Q: What does r²SCAN give for Sr substituting for Rb in Rb2HgSnTe4 (I-42m) (1 in 8) (remark: doubtful: it includes the strain energy of another functional's geometry)?
A: The substitution energy is -0.70 eV.

Task: estimate the GGA-PBEsol result for a neutral Ca vacancy (site 2 of 2) in monoclinic calcium manganese tantalum oxide (Ca2MnTaO6) (P21/m, #11) (40-atom simulation cell).
Answer: density of states within about 0.4 eV of the Fermi level 0.144 states/eV per atom, spin polarisation near the Fermi level 71.17 %, net spin moment of the cell 14 μB and largest spin moment on one atom 2.985 μB

Task: estimate the r2SCAN+D3(BJ)-ATM+SOC result for a two-dimensional structure of monoclinic IrPS3Se (C2/m, #12) (1L nanosheet).
Answer: ionization energy 5.83 eV

Task: estimate the r2SCAN+rVV10 result for cubic BaZrO3.
Answer: computed widest gap near the Fermi level 3.738 eV and computed gap between filled and empty levels 3.738 eV
In experiments on BaZrO3 (Pm-3m), the band gap is 5.3 eV (cubic perovskite).

Task: estimate the PET-MAD-S 1.6 (machine-learned potential) result for a (0 1 0) slab of orthorhombic barium calcium fluoride (Ba2CaF6) (Immm, #71) (11.9 Å slab).
Answer: surface energy 1.33 J/m2

Q: What does HSE give for monoclinic Bi3Sb2Se (C2/m, #12)?
A: The volume is 30.4 Å³/atom.

Task: estimate the r²SCAN result for a neutral Hf vacancy in MnHfF6 (Fm-3m) (32-atom cell).
Answer: net spin moment of the cell 16 μB and largest spin moment on one atom 4.207 μB

Task: estimate the r²SCAN result for Si substituting for Ga (site 1 of 3) in monoclinic In3Ga3P5As (Pm, #6) (sublattice concentration 1/6).
Answer: lattice constant a 7.010 Å, lattice constant b 4.047 Å, lattice constant c 9.876 Å, mean distance from the doped site to its 4 nearest neighbours 2.356 Å and change in volume per atom -0.063 %

Task: estimate the PBEsol+D3(BJ) result for a two-dimensional structure of trigonal SbTeCl (P3m1, #156) (number of layers: 2).
Answer: mean electron effective mass 0.17 m_e

Task: estimate the HISS result for orthorhombic Tl2PdFBr3 (Amm2, #38) (remark: doubtful).
Answer: computed widest gap near the Fermi level 2.068 eV

Task: estimate the HSE06+D3 result for a two-dimensional structure of monoclinic BiSb3Se4Te2 (Cm, #8) (1L nanosheet) (remark: doubtful).
Answer: electron affinity 4.54 eV

Task: estimate the PET-OMat-S+D3(BJ) (machine-learned potential) result for a sheet of GaAlS3 (Cmc21) (2 layers).
Answer: cleavage energy 0.33 J/m2

Task: estimate the r²SCAN result for a neutral P-on-In antisite (4-fold site) in In2Al2N3P (P3m1) (32-atom cell).
Answer: mean outward shift of the defect site's first shell of neighbours 0.145 Å and largest shift of a host atom 0.490 Å

Task: estimate the HSE12s result for Cr substituting for Si (9-fold site) in trigonal platinum silicide (Pt2Si) (P31m, #157) (sublattice concentration 1/9).
Answer: density of states within about 0.4 eV of the Fermi level 0.204 states/eV per atom, spin polarisation near the Fermi level 8.31 %, net spin moment of the cell 3.267 μB and largest spin moment on one atom 3.223 μB

Q: What does v2-sregTM give for monoclinic SbAsAg2Se4 (P2/m, #10)?
A: The density of states within about 0.4 eV of the Fermi level is 0.155 states/eV per atom.

Q: What does HSE give for Bi substituting for Se in orthorhombic Cd3Se2Te (Imm2, #44) (sublattice concentration 1/10) (remark: doubtful: it includes the strain energy of another functional's geometry)?
A: The substitution energy is 2.88 eV.

Q: What does HSE give for Be substituting for As in cubic Cu3AsS4 (P-43m, #215) (sublattice concentration 1/4)?
A: The density of states within about 0.4 eV of the Fermi level is 0.368 states/eV per atom.

Task: estimate the r2SCAN+D3(BJ)-ATM result for rhombohedral gold indium antimonide (Au3In3Sb) (R-3, #148) (remark: doubtful: it includes the strain energy of another functional's geometry).
Answer: formation energy -0.11 eV/atom

Task: estimate the HSE result for the rhombohedral Ba-Sr-Ni compound Ba6Sr8Ni (11-20) surface (R-3, #148) (11.3 Å slab).
Answer: work function 2.36 eV

Q: What does WC give for the hexagonal Mg-Cu-Ga compound MgCu3Ga2 (10-10) surface (P63/mmc, #194) (10.8 Å slab)?
A: The density of states within about 0.2 eV of the Fermi level is 0.298 states/eV per atom.

Q: What does GGA-PBEsol give for Ta substituting for Hf (site 4 of 4) in trigonal Hf4ZrS2Se8 (P3m1, #156) (sublattice concentration 1/12) (remark: doubtful: the moment doesn't fit the electron count, so bands are partly filled on this k-mesh)?
A: The net spin moment of the cell is 0.594 μB and the largest spin moment on one atom is 0.338 μB.

Task: estimate the r²SCAN result for rhombohedral Fe-Pt-Ni compound Fe4PtNi3 (R3m, #160).
Answer: net magnetic moment 1.77 μB/atom

Q: What does HSE give for triclinic Pd10SeS (P-1, #2)?
A: The volume is 15.1 Å³/atom.

Q: What does r²SCAN give for the orthorhombic Ba-Sr compound Ba3Sr (0 0 1) surface (Cmcm, #63) (3.4 Å slab)?
A: The surface energy is 0.38 J/m2.